Computed values

Formula & System & Theory & Remark & Result \\
\hline
amorphous SiO2 with 4.1 OH per 100 Å² of surface & Mo(CO)6 adsorbed on a full inhibitor layer of butyltrihydroxysilane (bound by Si(nBu)(OH)3 + H* → SiC4H11O2* + H2O; 2.8 per nm²), less one molecule per cell,, 1.45 nm² cell & transition-state theory on HSE06-D3(BJ)//r²SCAN+rVV10 & not checked against measurements; one patch of a glass that a learned potential made; the slab has a lower form; with estimated vibrations & Arrhenius E_a for molecular desorption at 250 °C 0.73 eV; base-10 logarithm of the rate constant for desorption of the intact molecule in s⁻¹ at 150 °C 7.7; base-10 logarithm of the rate constant for desorption of the intact molecule in s⁻¹ at 250 °C 9.4; base-10 logarithm of the rate constant for desorption of the intact molecule in s⁻¹ at 350 °C 10.5 \\
bare (0001) face of ruthenium & (diisopropylamino)silane adsorbed on a full inhibitor layer of aniline (bound by aniline → C6H6N* + ½ H2; 1.9 per nm²), 1.57 nm² cell & transition-state theory on r²SCAN+rVV10 & not checked against measurements; with estimated vibrations & Arrhenius E_a for molecular desorption at 250 °C 3.40 eV; base-10 logarithm of the Arrhenius A factor for non-dissociative desorption in s⁻¹ at 250 °C 18.0; base-10 logarithm of the rate constant for desorption of the intact molecule in s⁻¹ at 150 °C -22.4; base-10 logarithm of the rate constant for desorption of the intact molecule in s⁻¹ at 250 °C -14.7; base-10 logarithm of the rate constant for desorption of the intact molecule in s⁻¹ at 350 °C -9.4 \\
amorphous Si3N4 with 4.3×10¹⁴ cm⁻² NH2 and 4.3×10¹⁴ cm⁻² NH & (ethylcyclopentadienyl)(pyrrolyl)ruthenium adsorbed on a full inhibitor layer of acetic acid (bound by AcOH + NH2* → C2H3O2* + NH3; 4.3 per nm²), 1.16 nm² cell & transition-state theory on optB88-vdW//r²SCAN+rVV10 & not checked against measurements; one patch of a glass that a learned potential made; the slab has a lower form; with estimated vibrations & Arrhenius E_a for molecular desorption at 250 °C 0.94 eV; base-10 logarithm of the rate constant for desorption of the intact molecule in s⁻¹ at 150 °C 6.8; base-10 logarithm of the rate constant for desorption of the intact molecule in s⁻¹ at 250 °C 8.9; base-10 logarithm of the rate constant for desorption of the intact molecule in s⁻¹ at 350 °C 10.4 \\
NH2/OH/NH-terminated amorphous Si2N2O (1.7, 3.4 and 3.4 groups/nm², respectively) & GeCl4 adsorbed, 1.18 nm² cell & transition-state theory on rev-vdW-DF2//r²SCAN+rVV10 & not checked against measurements; includes a surface proton's move; one patch of a glass that a learned potential made; the slab has a lower form & Arrhenius E_a for molecular desorption at 250 °C 0.49 eV; base-10 logarithm of the rate constant for desorption of the intact molecule in s⁻¹ at 150 °C 11.7; base-10 logarithm of the rate constant for desorption of the intact molecule in s⁻¹ at 250 °C 12.8 \\
bare (110) face of tungsten & MoF6 adsorbed on a full inhibitor layer of aniline (bound by aniline → C6H6N* + ½ H2; 2.0 per nm²), 1.48 nm² cell & transition-state theory on optB88-vdW//r²SCAN+rVV10 & not checked against measurements; with estimated vibrations & Arrhenius E_a for molecular desorption at 400 °C 3.74 eV; base-10 logarithm of the rate constant for desorption of the intact molecule in s⁻¹ at 250 °C -19.5; base-10 logarithm of the rate constant for desorption of the intact molecule in s⁻¹ at 400 °C -11.4; base-10 logarithm of the rate constant for desorption of the intact molecule in s⁻¹ at 550 °C -6.4 \\
amorphous Al2O3 with 7.2 OH per 100 Å² of surface & Mo(CO)6 adsorbed on a full inhibitor layer of butylamine (bound by BuNH2 + OH* → C4H10N* + H2O; 3.6 per nm²), 1.11 nm² cell & transition-state theory on HSE06-D3(BJ)//r²SCAN+rVV10 & not checked against measurements; one patch of a glass that a learned potential made; the slab has a lower form; with estimated vibrations & Arrhenius E_a for molecular desorption at 250 °C 0.38 eV; base-10 logarithm of the rate constant for desorption of the intact molecule in s⁻¹ at 150 °C 11.9; base-10 logarithm of the rate constant for desorption of the intact molecule in s⁻¹ at 250 °C 12.7 \\
amorphous HfO2 with 6.7 OH per 100 Å² of surface & dimethylbis(methylcyclopentadienyl)hafnium adsorbed on a full inhibitor layer of acetic acid (bound by AcOH + OH* → C2H3O2* + H2O; 6.7 per nm²), less one molecule per cell,, 1.19 nm² cell & transition-state theory on optB88-vdW//r²SCAN+rVV10 & not checked against measurements; one patch of a glass that a learned potential made; with estimated vibrations & Arrhenius E_a for molecular desorption at 250 °C 0.93 eV; base-10 logarithm of the rate constant for desorption of the intact molecule in s⁻¹ at 150 °C 7.3; base-10 logarithm of the rate constant for desorption of the intact molecule in s⁻¹ at 250 °C 9.4; base-10 logarithm of the rate constant for desorption of the intact molecule in s⁻¹ at 350 °C 10.8 \\
clean TiN(100) surface & W(CO)6 adsorbed on a full inhibitor layer of butanethiol (bound by BuSH → C4H9S* + ½ H2; 5.6 per nm²), less one molecule per cell,, 1.78 nm² cell & transition-state theory on optB88-vdW//r²SCAN+rVV10 & not checked against measurements; a structure isn't fully relaxed; the reference layer relaxed to a lower form; with estimated vibrations & Arrhenius E_a for molecular desorption at 250 °C 0.52 eV; base-10 logarithm of the rate constant for desorption of the intact molecule in s⁻¹ at 150 °C 10.4; base-10 logarithm of the rate constant for desorption of the intact molecule in s⁻¹ at 250 °C 11.6; base-10 logarithm of the rate constant for desorption of the intact molecule in s⁻¹ at 350 °C 12.3 \\
m-ZrO2(-111) hydroxylated with 4.5 bridging OH nm⁻² & tricarbonyl(trimethylenemethane)ruthenium adsorbed on a full inhibitor layer of acetic acid (bound by AcOH + OH* → C2H3O2* + H2O; 4.5 per nm²), less one molecule per cell,, 1.33 nm² cell & transition-state theory on optB88-vdW//r²SCAN+rVV10 & not checked against measurements; with estimated vibrations & Arrhenius E_a for molecular desorption at 250 °C 0.93 eV; base-10 logarithm of the rate constant for desorption of the intact molecule in s⁻¹ at 150 °C 6.5; base-10 logarithm of the rate constant for desorption of the intact molecule in s⁻¹ at 250 °C 8.6; base-10 logarithm of the rate constant for desorption of the intact molecule in s⁻¹ at 350 °C 10.0 \\
bare (110) face of molybdenum & MoCl5 adsorbed on a full inhibitor layer of (dimethylamino)trimethylsilane (bound by SiMe3(NMe2) → SiC5H14N* + ½ H2; 2.0 per nm²), less one molecule per cell,, 1.54 nm² cell & transition-state theory on optB88-vdW//r²SCAN+rVV10 & not checked against measurements; with estimated vibrations & Arrhenius E_a for molecular desorption at 400 °C 6.60 eV; base-10 logarithm of the rate constant for desorption of the intact molecule in s⁻¹ at 250 °C -45.6; base-10 logarithm of the rate constant for desorption of the intact molecule in s⁻¹ at 400 °C -31.4; base-10 logarithm of the rate constant for desorption of the intact molecule in s⁻¹ at 550 °C -22.4 \\
bare Co(0001) & MoO2Cl2 adsorbed, 0.84 nm² cell & transition-state theory on rev-vdW-DF2//r²SCAN+rVV10 & this method missed its lab check on desorption & Arrhenius E_a for molecular desorption at 250 °C 2.14 eV; base-10 logarithm of the rate constant for desorption of the intact molecule in s⁻¹ at 150 °C -7.8; base-10 logarithm of the rate constant for desorption of the intact molecule in s⁻¹ at 250 °C -2.9; base-10 logarithm of the rate constant for desorption of the intact molecule in s⁻¹ at 350 °C 0.3; base-10 logarithm of the rate constant for desorption of the intact molecule in s⁻¹ at 450 °C 2.7 \\
amorphous TiO2 with 4.1 OH per 100 Å² of surface & TiCl4 adsorbed on a full inhibitor layer of bis(dimethylamino)dimethylsilane (bound by SiMe2(NMe2)2 + H* → SiC4H12N* + C2H7N; 2.0 per nm²), 1.46 nm² cell & transition-state theory on rev-vdW-DF2//r²SCAN+rVV10 & not checked against measurements; one patch of a glass that a learned potential made; with estimated vibrations & Arrhenius E_a for molecular desorption at 250 °C 0.38 eV; base-10 logarithm of the rate constant for desorption of the intact molecule in s⁻¹ at 150 °C 11.6; base-10 logarithm of the rate constant for desorption of the intact molecule in s⁻¹ at 250 °C 12.5; base-10 logarithm of the rate constant for desorption of the intact molecule in s⁻¹ at 350 °C 13.1 \\
amorphous Ta2O5 with 4.7 OH per nm² & bis(ethylcyclopentadienyl)ruthenium adsorbed on a full inhibitor layer of aniline (bound by aniline + OH* → C6H6N* + H2O; 3.9 per nm²), less one molecule per cell,, 1.27 nm² cell & transition-state theory on optB88-vdW//r²SCAN+rVV10 & not checked against measurements; crowded by its periodic images; one patch of a glass that a learned potential made; the slab has a lower form; with estimated vibrations & Arrhenius E_a for molecular desorption at 250 °C 0.83 eV; base-10 logarithm of the rate constant for desorption of the intact molecule in s⁻¹ at 150 °C 8.4; base-10 logarithm of the rate constant for desorption of the intact molecule in s⁻¹ at 250 °C 10.3; base-10 logarithm of the rate constant for desorption of the intact molecule in s⁻¹ at 350 °C 11.5 \\
clean (001) surface of C54-type TiSi2 & tricarbonyl(trimethylenemethane)ruthenium adsorbed on a full inhibitor layer of trimethoxy(propyl)silane (bound by Si(nPr)(OMe)3 → SiC5H13O2* + CH3O*; 1.3 per nm²), less one molecule per cell,, 1.57 nm² cell & transition-state theory on r²SCAN+rVV10 & not checked against measurements; the slab has a lower form; with estimated vibrations & Arrhenius E_a for molecular desorption at 250 °C 3.22 eV; base-10 logarithm of the Arrhenius A factor for non-dissociative desorption in s⁻¹ at 250 °C 19.2; base-10 logarithm of the rate constant for desorption of the intact molecule in s⁻¹ at 150 °C -19.2; base-10 logarithm of the rate constant for desorption of the intact molecule in s⁻¹ at 250 °C -11.8; base-10 logarithm of the rate constant for desorption of the intact molecule in s⁻¹ at 350 °C -6.9 \\